Computed values

We ran PBEsol on r2SCAN geometries on dissolved Li in NiSi [Pnma] (rich conditions defined by equilibrium with the elemental solids or by vacancy formation energies falling to zero, other intermetallic or compound phases disregarded) (remark: not checked against measurements) and found that its equilibrium activation energy of diffusion as an interstitial, from its most stable site (Ni-rich) is 3.34 eV and its equilibrium activation energy of diffusion as an interstitial, from its most stable site (Si-rich) is 2.31 eV.